Computed values

According to TM, Cd2Hg2ZnSe2S3 (space group Cm) (remark: doubtful: it includes the strain energy of another functional's geometry) has a ΔH_mix relative to Cd2Hg2ZnS5 (Cm) and Cd2Hg2ZnSe5 (Cm) of -3.073 meV/atom.